| Crystal | Symmetry | Functional | Remark | RbNbCl<sub>6</sub>–RbNbI<sub>6</sub> mixing energy (R-3 endmembers as reference) [meV per atom] |
|---|---|---|---|---|
| RbNbI<sub>2</sub>Cl<sub>4</sub> | P-1 | PET-OMAD-S (machine-learned potential) | doubtful: the cell and its end members may not have kept one structure | 10.62 |